Task: estimate the r2SCAN+rVV10 result for the reaction Zr* + 4 F* + 3 Al(CH3)3(g) → Zr vacancy + ZrF(CH3)3(g) + 3 AlF(CH3)2(g) at a top Zr atom (originally bonded to 6 F) on β-ZrF4(-111) slab (surface area of 1.80 nm² per cell) (remark: this method missed its lab check on which materials etch).
Answer: overall reaction energy per removed atom 3.67 eV

Task: estimate the r2SCAN+rVV10 result for the etch reaction HfF4(s) + 3 HCOOH(g) → HfF(HCOO)3(g) + 3 HF(g) of bulk solid phase of HfF4 (C2/c).
Answer: overall reaction energy per removed atom 3.10 eV

Q: What does r2SCAN+rVV10 give for the reaction La* + 3 F* + 2 Al(CH3)3(g) → La vacancy + LaF(CH3)2(g) + 2 AlF(CH3)2(g) at a top La atom (originally bonded to 9 F) on LaF3(0001) facet (surface area of 1.33 nm² per cell) (remark: this method missed its lab check on which materials etch)?
A: The overall reaction energy per removed atom is 7.70 eV.

Task: estimate the r2SCAN+rVV10 result for the etch reaction AlF3(s) + THF(g) → AlF3(THF)(g) of bulk AlF3 (R-3c).
Answer: overall reaction energy per removed atom 1.62 eV

Q: What does r2SCAN+rVV10 give for the reaction Zn* + 2 F* + Al(CH3)3(g) → Zn vacancy + ZnF(CH3)(g) + AlF(CH3)2(g) at a top Zn atom (originally bonded to 4 F and 1 O) on fluorinated hexagonal wurtzite (P6_3mc) ZnO(10-10) with 11.9 F/nm² (surface area of 1.34 nm² per cell) (remark: this method missed its lab check on which materials etch; the surface is metastable, as it has a lower form)?
A: The overall reaction energy per removed atom is 1.21 eV.

Q: What does HSE06-D3(BJ)//r2SCAN+rVV10 give for the reaction Al* + 3 F* + iPrOH(g) → Al vacancy + AlF2(OiPr)(g) + HF(g) at a top Al atom (originally bonded to 3 O and 3 F) on fluorinated α-Al2O3(0001) with 15.3 F/nm² (surface area of 1.37 nm² per cell) (remark: r2SCAN+rVV10 missed its lab check on which materials etch)?
A: The overall reaction energy per removed atom is 5.04 eV.

Q: What does HSE06-D3(BJ)//r2SCAN+rVV10 give for the reaction Hf* + 4 F* + Sn(acac)2(g) → Hf vacancy + HfF3(acac)(g) + SnF(acac)(g) at a top Hf atom (originally bonded to 6 F) on HfF4(100) facet (surface area of 1.52 nm² per cell) (remark: r2SCAN+rVV10 missed its lab check on which materials etch)?
A: The overall reaction energy per removed atom is 2.70 eV.

Task: estimate the RPBE//r2SCAN+rVV10 result for the reaction Zr* + 4 F* + 4 Si(CH3)3(OCH3)(g) → Zr vacancy + Zr(OCH3)4(g) + 4 SiF(CH3)3(g) at a top Zr atom (originally bonded to already come out onto the surface, 6.4 Å from its site, and has 6 F) on fluorinated monoclinic ZrO2(-111) surface at a F coverage of 18.0 nm⁻² (after surface restructuring, in a cell of 1.33 nm²) (remark: r2SCAN+rVV10 missed its lab check on which materials etch; the surface has many rebuilt forms, and lower ones may exist; the surface is metastable, as it has a lower form).
Answer: overall reaction energy per removed atom 0.57 eV